Calculated properties

With r²SCAN+rVV10, we obtain for antipolar orthorhombic Pbca ZrO2 with a lutetium cation fraction of 6.25% and a compensating oxygen-vacancy concentration of 1.56% of O sites (clamped to the polar phase's (111) plane at 0% biaxial strain, in its own lowest orientation, one quasi-random Zr30Lu2O63 cell) an average Bader charge per Lu atom of 2.20 e, an average Bader charge per Zr atom of 2.69 e and an average Bader charge per O atom of -1.35 e.
With PBEsol on r²SCAN geometries, we obtain for interstitial Li in amorphous Ti47N33O20 (relaxed from the largest voids, mean over sites) (remark: the same calculation in r2SCAN missed its lab check; a learned potential made the glass; single hops understate the barrier to diffusion) a min E_m (single hop) of 0.68 eV and an E_sol at the saddle point of the easiest hop, referenced to bulk Li of -0.14 eV.
With PBE0-D3(BJ)/SMD//B3LYP-D4 with no outer waters, we obtain for the aqueous conversion of [Hg(C2H4NO2)2(H2O)2] (distorted octahedral, singlet, ligand bound by 2 amine N and 2 carboxyl O) to [Hg(C2H4NO2)2(H2O)] (seesaw, singlet, ligand bound by 2 amine N and 1 carboxyl O) (balanced by liquid water; ligand, in any protonation state: glycinate) (remark: not checked against measurements) a standard Gibbs free energy change at 25 °C of -5.2 kJ mol⁻¹.
With PBEsol, we obtain for the band of the antisymmetric C-H stretch of CH3 bonded to Al (2 modes per cell) at the reacting site after the step AlMe3 → AlMe2* + Me* on bare Mo(110) (1.1 nm² cell) (remark: such values missed their lab check in r2SCAN+rVV10; the product may have lower forms) a harmonic vibrational frequency (intensity-weighted average) of 3041 1/cm.